We ran r2SCAN on Ni(CN)2 [Fmm2] and found that its magnetization M is 0.00 μB/atom. We ran r2SCAN+rVV10 on Bi2Se3 [R-3c] and found that its magnetization M is 0.00 μB/atom. When Ti4VSi2B [I4/mcm] is calculated with r2SCAN, the magnetization M is 0.00 μB/atom. We ran r2SCAN+U on CaMoO3(SeO3) [P3] and found that its magnetization M is 0.00 μB/atom. When NbNF [Pmmn] is calculated with r2SCAN+rVV10, the magnetization M is 0.00 μB/atom. When Ag3Sb [P4/nmm] is calculated with r2SCAN, the magnetization M is 0.00 μB/atom. We ran r2SCAN on YThB4 [P6/mmm] and found that its magnetization M is 0.00 μB/atom. When As2I4 [P-1] is calculated with r2SCAN+D4, the magnetization M is 0.00 μB/atom.